DFT results

When NaSr3MoO6 (space group C2/c) is calculated with r²SCAN+U, the DOS effective mass md* of the conduction band is 2.0 mₑ, the effective density of states at the conduction band edge at room temperature is 7e+19 per cm³, the gap to the next-higher conduction band in the same spin channel is 0.10 eV, the hole mass is 7.5 mₑ and the valence-band density-of-states effective mass is 5.7 mₑ. When InTa6Cl18 (space group R-3) is calculated with DFT (r2SCAN), the DOS effective mass md* of the conduction band is 12 mₑ, the effective density of states at the conduction band edge at room temperature is 1.1e+21 per cm³, the valence-band density-of-states effective mass is 10 mₑ and the effective valence band density of states (300 K) is 8e+20 per cm³.